Calculated properties

aqueous-phase first transition state for Si-Ge bond cleavage of SiH3-GeH3, a SiGe cluster model, by OH⁻ in the presence of N(CH3)4⁺, 3 further explicit waters, etchant at 1 mol/L, its parts already together, associative path; at this point: Si-O forms by ωB97M-V/SMD//B3LYP-D4 -> Si-Ge Wiberg bond order (bond to the leaving group) 0.99, intrinsic atomic orbital charge on the central Si 0.47 e, intrinsic atomic orbital charge on the leaving Ge 0.20 e, Si-O Wiberg bond order (forming bond) 0.15
first intermediate in the aqueous cleavage of the Si-Ge bond of SiH(OH)2-GeH3 (a cluster model of SiGe) by OH⁻ with N(CH3)4⁺, 3 further explicit waters, etchant at 1 mol/L, its parts already together, associative path; at this point: adduct by ωB97M-V/SMD//B3LYP-D4 -> Si-Ge Wiberg bond order (bond to the leaving group) 0.62, intrinsic atomic orbital charge on the central Si 1.42 e, intrinsic atomic orbital charge on the leaving Ge -0.10 e